{"compound": "3C-SiC", "space_group": "F-43m", "system": "O on C's site next to a vacancy of Si, 3C polytype, charge -1, spin 1/2, about Cs symmetry, nucleus: C with 3 Si at 1.78 to 1.80 Å, 3.31 Å from the atom with the most spin, mean of 2 alike", "method": "r2SCAN on HSE06 geometries", "atomic spin population (Voronoi partitioning) [electrons]": 0.079}
{"compound": "monoclinic hafnia", "system": "nickel incorporated on the hafnium sublattice, charge +2, spin 1, about C1 symmetry, nucleus: Hf with 7 O at 2.01 to 2.28 Å, 4.04 Å from the atom with the most spin", "method": "DD-PBE0 on HSE06 geometries", "remark": "a lower, rearranged state exists", "atomic spin population (Voronoi partitioning) [electrons]": -0.013}
{"compound": "β-silicon nitride", "space_group": "P6₃/m", "system": "iron incorporated on the silicon sublattice, charge -1, spin 5/2, about Cs symmetry, nucleus: Fe with 4 N at 1.89 to 1.90 Å, part of the defect and with the most spin", "method": "r2SCAN on HSE06 geometries", "atomic spin population (Voronoi partitioning) [electrons]": 3.964}
{"compound": "quartz (silica)", "space_group": "P3₂21", "system": "complex of germanium incorporated on the silicon sublattice and fluorine at an interstitial site, charge 0, spin 1/2, about C1 symmetry, nucleus: Si with 4 O at 1.61 to 1.62 Å, 4.29 Å from the atom with the most spin", "method": "PBEsol on HSE06 geometries", "remark": "HSE06, which gave the structure, may spread the hole too far", "atomic spin population (Voronoi partitioning) [electrons]": 0.000}